First-principles data

At the LDA level, trigonal AgLaLi2P2 in P-3m1, No. 164 (uniaxial [0001] strain of +3%, laterally clamped) shows a calculated direct gap Eg,dir of 0.193 eV.

At the HSE06+D3 level, trigonal ClH2I3Y2 in P3m1, No. 156 shows a calculated direct gap Eg,dir of 4.162 eV.

According to HSE06, tetragonal CuLiMgS4Sn in I-4, No. 82 (+2% (001) biaxial strain) has a calculated direct gap Eg,dir of 2.190 eV, an E_strain of 3.347 meV/atom and a ⟨σ∥⟩ (tension positive) of 1.227 GPa.

At the B3PW91 level, orthorhombic Cu2MgS2Se2Si in Fmm2, No. 42 shows a calculated direct gap Eg,dir of 2.748 eV.